La₂Ni₄AuP₃ in P4̄m2, 197Au Mössbauer spectrum by r2SCAN => QS(Au) 1.47 mm/s, electric field gradient Vzz at Au 13.9 ×10²¹ V/m², (Vxx − Vyy)/Vzz at the Au site 0.00
Sc₂IrAl₃ in P6₃/mmc by r2SCAN => magnitude of CQ(Ir) 61.8 MHz, highest Ir NQR frequency 30.9 MHz
monoclinic ZrO2 in P21/c, interstitial W by r²SCAN with HSE06 band edges (remark: further charges may be stable) => triple donor level (3+/2+) above Ev 3.08 eV, triple donor level (3+/2+) below Ec 2.13 eV, double donor level (2+/+) above Ev 3.65 eV, double donor level (2+/+) below Ec 1.56 eV, donor level (+/0) above Ev 4.17 eV, donor level (+/0) below Ec 1.04 eV
HgNpGeI₆ in P312 by r²SCAN+rVV10 => electric field gradient Vzz at Hg -2.36 ×10²¹ V/m², (Vxx − Vyy)/Vzz at the Hg site 0.01, magnitude of CQ(Hg) 22.0 MHz, highest Hg NQR frequency 11.0 MHz
VCr2C in Cmcm by r2SCAN => lowest bare plasma energy over all polarisations 2.87 eV, lowest plasmon excitation energy 11.89 eV, spectral width of the indefinite-permittivity range 0.00 eV
Sr₄RhGe in C2/c by r2SCAN => minimum Sr–Rh interatomic distance 3.07 Å, minimum Sr–Ge interatomic distance 3.26 Å
InB₄O₇ in Pmn2₁ by r²SCAN shifted to the HSE06 gap => direct absorption coefficient at 589 nm 11 per μm, ideal PCE at 0.5 μm absorber thickness (direct transitions only) 14.7 %
Tl₂GeSe₃ in P1̄, hydrogen in an interstitial position by DD-RSH-CAM => transition level (+/-) above Ev 1.01 eV, transition level (+/-) below Ec 0.72 eV
SrRhCuSb2 in P4/nmm by r2SCAN => stiffness coefficient c44 20.0 GPa
CsHgN in C2/m by r²SCAN+rVV10 => worst-axis ρ0λ 395 ×10⁻¹⁶ Ω m²
paraelectric antimony sulfide iodide by HSE06 + SOC => S (undoped, τ ∝ 1/DOS, 900 K) -973 uV/K
BaSbO2Cl in Cmcm, Sb on Ba's site by r²SCAN with HSE06 band edges (remark: further charges may be stable) => transition level (+/-) above Ev 2.89 eV, transition level (+/-) below Ec 1.09 eV